Computed values

Compound & System & Theory & Remark & Result \\
\hline
non-crystalline In–Ga–Zn oxide with [In]:[Ga]:[Zn] = 1:4:1 & O atom (bonded to 1 In, 1 Ga and 1 Zn at 1.83 to 2.08 Å), defect-free, melt-quenched sample 8 & LAK on r²SCAN geometries & such values missed their lab check; a learned potential made the glass & quadrupole coupling C_Q of ¹⁷O 5.17 MHz \\
amorphous ternary oxide containing gallium and zinc in a mole ratio of 2 to 1 & O atom (bonded to 1 Ga and 2 Zn; 3.23 Å from the defect) at an O vacancy holding one H (charge +1; as H on metal; the missing O was bonded to 3 Ga; nearest metals Ga at 1.8 Å, Ga at 1.9 Å, Ga at 2.9 Å, Ga at 3.5 Å and Zn at 3.5 Å) & DFT-r2SCAN & such values missed their lab check; a learned potential made the glass & quadrupole coupling C_Q of ¹⁷O 5.15 MHz; field-gradient asymmetry η 0.64 \\
amorphous In-Ga-Zn oxide (In:Ga:Zn = 3:2:1) & O atom (bonded to 1 In, 1 Ga and 1 Zn; 2.62 Å from the defect) at interstitial H (charge +1; as a hydroxyl; nearest metals In at 2.3 Å, In at 2.5 Å, In at 2.6 Å, Zn at 2.7 Å and In at 2.8 Å) & DFT-r2SCAN & such values missed their lab check; a learned potential made the glass & quadrupole coupling C_Q of ¹⁷O 5.02 MHz; field-gradient asymmetry η 0.55 \\
amorphous ternary oxide containing gallium and zinc in a mole ratio of 1 to 1 & O atom (bonded to 2 Ga and 1 Zn at 1.81 to 1.97 Å), defect-free, melt-quenched sample 5 & r²SCAN with semicore states & such values missed their lab check; a learned potential made the glass & quadrupole coupling C_Q of ¹⁷O 3.99 MHz \\
amorphous ternary oxide containing indium and gallium in a mole ratio of 2 to 1 & O atom (bonded to 3 In and 1 Ga; 2.78 Å from the defect) at interstitial H (charge -1; as a hydroxyl; nearest metals In at 2.6 Å, In at 2.6 Å, In at 2.6 Å, Ga at 2.8 Å and In at 2.9 Å) & LAK on r²SCAN geometries & such values missed their lab check; a learned potential made the glass; it may ionize in a larger cell; metals trap two of the electrons, and in HSE06 such forms are almost never as stable as charge +1 & quadrupole coupling C_Q of ¹⁷O 1.67 MHz \\
amorphous In-Ga oxide (In:Ga = 1:2) & O atom (bonded to 2 In and 1 Ga; 2.63 Å from the defect) at interstitial H (charge -1; as H on metal; nearest metals Ga at 1.8 Å, In at 2.0 Å, In at 2.1 Å, Ga at 3.0 Å and Ga at 3.6 Å) & DFT-r2SCAN & such values missed their lab check; a learned potential made the glass; usually not the lowest form at this charge & quadrupole coupling C_Q of ¹⁷O 5.96 MHz; field-gradient asymmetry η 0.27 \\
In$_{2}$O$_{3}$ in the amorphous state & O atom (bonded to 4 In at 2.10 to 2.33 Å) (the higher in coupling of 2 such), defect-free, melt-quenched sample 5 & r²SCAN with semicore states & such values missed their lab check; a learned potential made the glass & quadrupole coupling C_Q of ¹⁷O 1.88 MHz \\
non-crystalline In–Ga–Zn oxide with [In]:[Ga]:[Zn] = 2:1:3 & O atom (bonded to 2 In and 2 Zn; 2.74 Å from the defect) at an O vacancy (charge +2; the missing O was bonded to 2 In and 2 Zn; nearest metals Zn at 2.1 Å, In at 2.3 Å, In at 2.3 Å, Zn at 2.4 Å and Zn at 3.5 Å) & HSE06 on r²SCAN geometries & such values missed their lab check; a learned potential made the glass & quadrupole coupling C_Q of ¹⁷O 2.51 MHz \\
amorphous In-Ga-Zn oxide (In:Ga:Zn = 1:1:2) & O atom (bonded to 2 In and 1 Ga; 2.72 Å from the defect) at an O vacancy with one H 3.1 Å away (charge -1; as H on metal; the missing O was bonded to 2 Ga and 1 Zn; the metals nearest to the vacant site are In at 1.8 Å, Zn at 2.1 Å, Ga at 2.7 Å, In at 3.0 Å and Ga at 3.1 Å) & HSE06 on r²SCAN geometries & such values missed their lab check; a learned potential made the glass; it may ionize in a larger cell; metals trap two of the electrons, and in HSE06 such forms are almost never as stable as charge +1 & quadrupole coupling C_Q of ¹⁷O 4.89 MHz \\
amorphous In-Ga-Zn oxide (In:Ga:Zn = 1:2:1) & O atom (bonded to 2 Ga and 1 Zn; 3.58 Å from the defect) at interstitial H (charge +1; as a hydroxyl; nearest metals Zn at 2.3 Å, In at 2.4 Å, Ga at 2.6 Å, In at 2.6 Å and Ga at 2.8 Å) & HSE06 on r²SCAN geometries & such values missed their lab check; a learned potential made the glass & quadrupole coupling C_Q of ¹⁷O 6.04 MHz \\
amorphous Ga-Zn oxide (Ga:Zn = 5:1) & O atom (bonded to 2 Ga and 1 Zn; 3.14 Å from the defect) at interstitial H (charge +1; as a hydroxyl; nearest metals Ga at 2.4 Å, Ga at 2.4 Å, Ga at 2.8 Å, Zn at 2.9 Å and Ga at 3.0 Å) & LAK on r²SCAN geometries & such values missed their lab check; a learned potential made the glass & quadrupole coupling C_Q of ¹⁷O 5.06 MHz \\
amorphous ternary oxide containing indium and zinc in a mole ratio of 2 to 1 & O atom (bonded to 4 In; 3.72 Å from the defect) at two interstitial H from a split H2 (charge 0; as one H on metal and a hydroxyl; the metals nearest to either H are Zn at 1.6 Å, Zn at 1.7 Å, In at 2.6 Å, Zn at 2.6 Å and In at 2.6 Å) & HSE06 on r²SCAN geometries & such values missed their lab check; a learned potential made the glass & quadrupole coupling C_Q of ¹⁷O -1.58 MHz \\
amorphous ternary oxide containing indium and gallium in a mole ratio of 1 to 1 & O atom (bonded to 2 In and 1 Ga; 3.01 Å from the defect) at an O vacancy holding two H (charge +2; as one H on metal and a hydroxyl; the missing O was bonded to 2 In and 2 Ga; nearest metals Ga at 2.0 Å, In at 2.3 Å, Ga at 2.3 Å, In at 3.0 Å and In at 3.3 Å) & DFT-r2SCAN & such values missed their lab check; a learned potential made the glass & quadrupole coupling C_Q of ¹⁷O 4.94 MHz; field-gradient asymmetry η 0.62 \\
non-crystalline In–Ga–Zn oxide with [In]:[Ga]:[Zn] = 3:1:1 & O atom (bonded to 2 In and 2 Ga; to 2 In and 1 Ga without the defect; 3.81 Å from the defect) at interstitial H (charge -1; as a hydroxyl; nearest metals In at 2.4 Å, In at 2.7 Å, In at 2.7 Å, In at 3.0 Å and Ga at 3.2 Å) & DFT-r2SCAN & such values missed their lab check; a learned potential made the glass; the structure isn't a minimum in HSE06; it may ionize in a larger cell; metals trap two of the electrons, and in HSE06 such forms are almost never as stable as charge +1 & quadrupole coupling C_Q of ¹⁷O 2.42 MHz; field-gradient asymmetry η 0.54 \\
amorphous ternary oxide containing indium and gallium in a mole ratio of 1 to 5 & O atom (bonded to 1 In and 3 Ga at 1.85 to 2.29 Å), defect-free, melt-quenched sample 8 & LAK on r²SCAN geometries & such values missed their lab check; a learned potential made the glass; the sign means little, as η is near 1 & quadrupole coupling C_Q of ¹⁷O -2.93 MHz \\
amorphous ternary oxide containing gallium and zinc in a mole ratio of 1 to 2 & O atom (bonded to 1 Ga and 2 Zn; 2.82 Å from the defect) at an O vacancy holding one H (charge -1; as H on metal; the missing O was bonded to 3 Ga; nearest metals Ga at 1.5 Å, Ga at 1.9 Å, Ga at 2.0 Å, Zn at 2.5 Å and Zn at 3.4 Å) & DFT-r2SCAN & such values missed their lab check; a learned potential made the glass; it may ionize in a larger cell; metals trap two of the electrons, and in HSE06 such forms are almost never as stable as charge +1 & quadrupole coupling C_Q of ¹⁷O 4.16 MHz; field-gradient asymmetry η 0.37 \\
amorphous In-Ga-Zn oxide (In:Ga:Zn = 2:1:1) & O atom (bonded to 2 In, 1 Ga and 1 Zn; 3.25 Å from the defect) at an O vacancy (charge 0; the missing O was bonded to 1 In, 2 Ga and 1 Zn; nearest metals Ga at 1.6 Å, Ga at 1.6 Å, In at 2.2 Å, Zn at 2.4 Å and In at 3.7 Å) & HSE06 on r²SCAN geometries & such values missed their lab check; a learned potential made the glass & quadrupole coupling C_Q of ¹⁷O -1.90 MHz \\
non-crystalline In–Ga–Zn oxide with [In]:[Ga]:[Zn] = 1:3:6 & O atom (bonded to 1 Ga and 3 Zn; 2.96 Å from the defect) at interstitial H (charge -1; as H on metal; nearest metals Zn at 1.6 Å, In at 2.2 Å, Zn at 2.6 Å, Ga at 2.7 Å and Ga at 3.1 Å) & LAK on r²SCAN geometries & such values missed their lab check; a learned potential made the glass; usually not the lowest form at this charge; includes a lasting rearrangement of the glass & quadrupole coupling C_Q of ¹⁷O 2.87 MHz \\
amorphous ternary oxide containing indium and zinc in a mole ratio of 1 to 2 & O atom (bonded to 1 In and 3 Zn at 1.96 to 2.09 Å), defect-free, melt-quenched sample 4 & r²SCAN with semicore states & such values missed their lab check; a learned potential made the glass & quadrupole coupling C_Q of ¹⁷O 1.83 MHz \\
non-crystalline In–Ga–Zn oxide with [In]:[Ga]:[Zn] = 2:3:1 & O atom (bonded to 2 In and 2 Ga; to 1 In and 2 Ga without the defect; 2.54 Å from the defect) at interstitial H (charge -1; as H on metal; nearest metals Ga at 1.5 Å, Ga at 2.5 Å, Ga at 2.7 Å, In at 2.9 Å and In at 3.2 Å) & HSE06 on r²SCAN geometries & such values missed their lab check; a learned potential made the glass; usually not the lowest form at this charge & quadrupole coupling C_Q of ¹⁷O 3.82 MHz \\
amorphous ternary oxide containing indium and zinc in a mole ratio of 1 to 3 & O atom (bonded to 2 In and 2 Zn; 3.50 Å from the defect) at an O vacancy holding two H (charge 0; as two H on metals; the missing O was bonded to 4 Zn; nearest metals Zn at 1.7 Å, Zn at 2.0 Å, Zn at 2.5 Å, Zn at 3.1 Å and Zn at 3.4 Å) & DFT-r2SCAN & such values missed their lab check; a learned potential made the glass; includes a lasting rearrangement of the glass; the sign means little, as η is near 1 & quadrupole coupling C_Q of ¹⁷O 1.05 MHz; field-gradient asymmetry η 0.95 \\
amorphous In-Ga oxide (In:Ga = 3:1) & O atom (of a hydroxyl; neighbours In at 2.17 Å (which has 6 O), In at 2.20 Å (6 O); H at 0.972 Å; 0.97 Å from the defect) at interstitial H (charge -1; as a hydroxyl; nearest metals In at 2.4 Å, In at 2.6 Å, In at 2.8 Å, In at 2.8 Å and In at 3.5 Å) & DFT-r2SCAN & such values missed their lab check; a learned potential made the glass; it may ionize in a larger cell; metals trap two of the electrons, and in HSE06 such forms are almost never as stable as charge +1; includes a lasting rearrangement of the glass; the sign means little, as η is near 1 & quadrupole coupling C_Q of ¹⁷O -6.12 MHz; field-gradient asymmetry η 0.89 \\
amorphous ternary oxide containing indium and zinc in a mole ratio of 5 to 1 & O atom (bonded to 4 In; 3.05 Å from the defect) at an O vacancy holding two H (charge 0; as two H on metals; the missing O was bonded to 3 In; nearest metals In at 1.8 Å, In at 2.3 Å, In at 2.4 Å, In at 3.1 Å and In at 3.3 Å) & LAK on r²SCAN geometries & such values missed their lab check; a learned potential made the glass; the sign means little, as η is near 1 & quadrupole coupling C_Q of ¹⁷O -2.23 MHz \\
Ga$_{2}$O$_{3}$ in the amorphous state & O atom (bonded to 3 Ga; 3.63 Å from the defect) at an O vacancy with one H 2.3 Å away (charge -1; as H on metal; the missing O was bonded to 3 Ga; the metals nearest to the vacant site are Ga at 1.0 Å, Ga at 1.7 Å, Ga at 3.0 Å, Ga at 3.5 Å and Ga at 3.6 Å) & LAK on r²SCAN geometries & such values missed their lab check; a learned potential made the glass; metals trap two of the electrons; includes a lasting rearrangement of the glass & quadrupole coupling C_Q of ¹⁷O 5.62 MHz \\